Calculated properties

We ran PET-MAD-S 1.6 (machine-learned potential) on In₅GaAs₂PSb₃ in Pm, no. 6 and found that its shear modulus (VRH average) is 24.41 GPa, its E_Hill is 63.12 GPa, its maximum zone-centre phonon frequency ω_max of the modelled cell is 295.3 cm-1 and its E_mix (ref. In₅GaAs₃Sb₃ and In₅GaP₃Sb₃, both Pm) is -2.064 meV atom⁻¹.
When the (0001) surface of hcp Al in P63/mmc (7.0 Å film) is calculated with PET-MAD-S 1.6 (machine-learned potential), the specific surface energy is 0.89 J/m². Experiment gives Al (Fm-3m) a mean surface energy of 0.98 J/m² (crystal-vapor).
When an As atom occupying a S lattice site (As_S) in tungstenite (tungsten(IV) sulfide) in P6₃/mmc, no. 194 (1 in 16) is calculated with PW91 (remark: doubtful: it includes the strain energy of another functional's geometry), the ΔE_sub is 2.03 eV.
When the (101̄0) Zr₃Te₂S surface in R32, no. 155 (5.5 Å film) is calculated with DFT (PBE), the mean nearest-neighbour distance is 2.697 Å, the slab thickness d between the centres of the outermost atoms is 4.760 Å and the separation of the closest pair of atoms is 2.522 Å.
We ran DFT (LDA) on the (11-20) surface of GaAlNAs in R3m (3.5 Å film) and found that its conduction band minimum below the vacuum level is 3.43 eV.
We ran DFT (PBE) on the (1 0 0) monoclinic AlGaO₃ surface in C2/m, no. 12 (15.7 Å film) and found that its specific surface energy is 0.61 J/m².
We ran rSCAN on an atomically thin sheet of GST-124 (remark: doubtful) and found that its conduction band minimum below the vacuum level is 4.23 eV.
When the (0 1 0) ordered Sn₀.₅Si₀.₅O₂ surface in Cmmm, no. 65 (6.4 Å film) is calculated with WC, the ionization potential is 7.64 eV.
When alpha-cristobalite-like carbon dioxide is calculated with DFT (r2SCAN), the calculated widest DOS gap near the Fermi level EF is 7.359 eV and the calculated HOMO-LUMO energy gap ΔEHL is 7.359 eV.
When neutral Mn on the Ti site (Mn_Ti) in Ti₃MnO₈ in P6₃mc, no. 186 (24-atom cell) is calculated with DFT (PBE), the mean outward displacement of first-shell atoms from the defect site is -0.031 Å and the maximum host-atom displacement Δr_max is 0.067 Å.
We ran DFT (r2SCAN) on Na substituting for Hf in HfTi2N3 in P-3m1 (1 in 4) and found that its cell length a is 3.075 Å, its length of lattice vector c is 7.457 Å, its ⟨d⟩ from the doped site to its 6 NNs is 2.270 Å and its change in average atomic volume is -0.646 %.
When the (1 0 0) InAl₂P₂As surface in Imm2, no. 44 (6.0 Å film) is calculated with PBE+D3(BJ), the ionization potential is 5.40 eV.